Computed values

formula; system; theory; remark; ¹⁷O C_Q [MHz]
low-density amorphous InGaZnO4 (5.53 g/cm³); "O atom (bonded to 2 In and 1 Ga; to 3 In and 1 Ga without the defect; 2.91 Å from the defect) at an O vacancy with one H 2.6 Å away (charge -1; as H on metal; the missing O was bonded to 2 In and 1 Zn; the metals nearest to the vacant site are In at 1.5 Å, In at 1.9 Å, Zn at 3.3 Å, Zn at 3.4 Å and Zn at 3.5 Å)"; HSE06 on r2SCAN geometries; "such values missed their lab check; a learned potential made the glass; the structure isn't a minimum in HSE06; metals trap two of the electrons, and in HSE06 such forms are almost never as stable as charge +1"; 4.94
amorphous In-Zn oxide (In:Zn = 2:1); "O atom (bonded to 2 In and 2 Zn; 3.50 Å from the defect) at an O vacancy (charge +2; the missing O was bonded to 2 In and 1 Zn; nearest metals In at 2.4 Å, Zn at 2.6 Å, In at 2.8 Å, In at 3.0 Å and In at 3.1 Å)"; LAK on r2SCAN geometries; "such values missed their lab check; a learned potential made the glass"; 2.14
amorphous In-Zn oxide (In:Zn = 5:1); O atom (bonded to 4 In at 2.13 to 2.37 Å), defect-free, quenched sample 7; r2SCAN with semicore states; "such values missed their lab check; a learned potential made the glass"; 1.95
amorphous multicomponent oxide with In, Ga and Zn cations in a mole ratio of 2:3:1; "O atom (bonded to 1 In and 2 Ga; 3.63 Å from the defect) at an O vacancy holding two H (charge +2; as one H on metal and a hydroxyl; the missing O was bonded to 1 In and 2 Ga; nearest metals Ga at 1.8 Å, In at 2.2 Å, Ga at 2.5 Å, Ga at 3.4 Å and Ga at 3.8 Å)"; HSE06 on r2SCAN geometries; "such values missed their lab check; a learned potential made the glass"; 4.56